According to r2SCAN+rVV10//rev-vdW-DF2, CH2CHC* → CHCHC* + H* on Si-terminated TiSi(210) (b < c < a) (remark: the same calculation in rev-vdW-DF2 missed its lab check) has an activation energy (E_a) relative to the adsorbed reactant state of 0.90 eV.
At the rev-vdW-DF2 level, the dissociation step *Si(CH3)3 → *Si(CH3)2 + *CH3 on the (0001) facet of Ru (remark: this method missed its lab check) shows an activation energy (E_a) relative to the adsorbed reactant state of 0.17 eV.
According to RPBE//rev-vdW-DF2, SiHCl3(ads) → SiCl3(ads) + H(ads) on CoSi(100) with mixed Co/Si termination (remark: a pose with a barely broken bond is lower; it probably has a faster way to split; an earlier saddle may be higher; further bonds break past the saddle) has an activation energy (E_a) relative to the adsorbed reactant state of 0.04 eV.
According to rev-vdW-DF2, the reaction Mo(PhMe)* → Mo(cyclo[C(CH2)CHCHCHCHCH])* + H* on Mo(110) (remark: this method missed its lab check) has an activation energy (E_a) relative to the adsorbed reactant state of 0.44 eV.
At the r2SCAN+rVV10//rev-vdW-DF2 level, the reaction CHNH2* → CNH2* + H* on Mo/N-terminated β-Mo2N(001) (remark: the same calculation in rev-vdW-DF2 missed its lab check) shows an activation energy (E_a) relative to the adsorbed reactant state of 0.28 eV.
At the rev-vdW-DF2 level, the dissociation step *CHCHCCHCHC → *CCHCHC + *C2H2 on the (110) facet of W (remark: this method missed its lab check) shows an activation energy (E_a) relative to the adsorbed reactant state of 0.35 eV.
According to RPBE//rev-vdW-DF2, the reaction CH3CH2CH2CH2* → CH3CH2CH2CH* + H* on Al/Ni-terminated NiAl(110) has an activation energy (E_a) relative to the adsorbed reactant state of 0.85 eV.
At the rev-vdW-DF2 level, IrF6(ads) → IrF5(ads) + F(ads) on Ir(111) at a CH3 precoverage of 5.8 nm⁻² (1.03 nm² cell) (remark: this method missed its lab check on clean surfaces' barriers; the saddle has no imaginary mode on a rigid slab) shows an activation energy (E_a) relative to the adsorbed reactant state of 0.32 eV, a transition-state energy relative to the gas-phase reactant of -2.30 eV and a transition-state energy relative to that on the clean surface, both referenced to the gas phase of -0.13 eV.
According to RPBE//rev-vdW-DF2, the splitting of surface-bound CuH into adsorbed copper and hydrogen atoms on Al-terminated CuAl2(001) in the θ phase (remark: the surface itself rearranges) has an activation energy (E_a) relative to the adsorbed reactant state of 0.48 eV.
At the RPBE//rev-vdW-DF2 level, the bond scission of adsorbed NH2 that gives NH* and H* on rhodium (211) shows an activation energy (E_a) relative to the adsorbed reactant state of 1.44 eV.
At the r2SCAN+rVV10//rev-vdW-DF2 level, O loss from MoO2* to give MoO* and O* on the Si-terminated (112) facet of tetragonal-phase MoSi2 already covered by 12.1 O adatoms per nm² (1.24 nm² cell) (remark: the same calculation in rev-vdW-DF2 missed its lab check on clean surfaces' barriers; the surface itself rearranges; the layer rearranges into a higher form than its reference, and a lower one may exist; the layer has a lower arrangement that the search missed; may include a further rebuilding of the surface) shows an activation energy (E_a) relative to the adsorbed reactant state of 1.09 eV.
At the r2SCAN+rVV10//rev-vdW-DF2 level, the Cl dissociation step SiCl3OC(CH3)(CHC(CH3)(O))(ad) → SiCl2OC(CH3)(CHC(CH3)(O))(ad) + Cl(ad) on the Si-terminated PtSi(011) slab (bulk cell with b < a < c) (remark: the same calculation in rev-vdW-DF2 missed its lab check; a lower, chelated state may have been missed) shows an activation energy (E_a) relative to the adsorbed reactant state of 0.96 eV.
According to optB88-vdW//rev-vdW-DF2, C2H5* → CH3* + CH2* on Al-terminated Al3Ti(110) (remark: the same calculation in rev-vdW-DF2 missed its lab check) has an activation energy (E_a) relative to the adsorbed reactant state of 1.68 eV.
At the optB88-vdW//rev-vdW-DF2 level, the reaction SiF3CH3* → SiF2CH3* + F* on Ru/Si-terminated CsCl-type RuSi(110) (remark: the same calculation in rev-vdW-DF2 missed its lab check) shows an activation energy (E_a) relative to the adsorbed reactant state of 1.14 eV and a transition-state energy relative to the gas-phase reactant of 0.78 eV.
At the RPBE//rev-vdW-DF2 level, SiH2CH2CHCH2_ads → SiHCH2CHCH2_ads + H_ads on silicon-terminated CoSi2(111) shows an activation energy (E_a) relative to the adsorbed reactant state of 0.27 eV.
At the rev-vdW-DF2 level, the reaction Al(CH3CH(CH2)CH3)2(CH3)* → Al(CH3CH(CH2)CH3)2* + CH3* on Al-terminated γ-TiAl(110) (remark: this method missed its lab check) shows an activation energy (E_a) relative to the adsorbed reactant state of 0.02 eV and a transition-state energy relative to the gas-phase reactant of -1.19 eV.
According to rev-vdW-DF2, the reaction HN(CH3)2* → N(CH3)2* + H* on Si-terminated NiSi2(111) (remark: this method missed its lab check) has an activation energy (E_a) relative to the adsorbed reactant state of 1.04 eV and a transition-state energy relative to the gas-phase reactant of -0.13 eV.
According to RPBE//rev-vdW-DF2, the reaction SiCl2OCH(CH2N(CH3)2)(CH3)* → SiClOCH(CH2N(CH3)2)(CH3)* + Cl* on Ni/Si-terminated NiSi(010) (axes b < a < c) (remark: the surface itself rearranges) has an activation energy (E_a) relative to the adsorbed reactant state of 0.47 eV.
At the r2SCAN+rVV10//rev-vdW-DF2 level, the bond scission of adsorbed CH3CNCH3 that gives CH3NCCH2* and H* on copper (111) (remark: the same calculation in rev-vdW-DF2 missed its lab check) shows an activation energy (E_a) relative to the adsorbed reactant state of 1.44 eV.
According to r2SCAN+rVV10//rev-vdW-DF2, the reaction Ta((CH3)3CN)(N(CH3)2)3(NH)* → Ta((CH3)3CN)(HN(CH3)2)(N(CH3)2)2N* on N-terminated ε-TaN(10-11) (remark: the same calculation in rev-vdW-DF2 missed its lab check) has an activation energy (E_a) relative to the adsorbed reactant state of 1.25 eV.